Compound	Space group	Functional	Remark	Top optical phonon [cm⁻¹]
Hg<sub>5</sub>Mg<sub>3</sub>S<sub>5</sub>Te<sub>3</sub>	P3m1	r2SCAN	without LO-TO splitting	359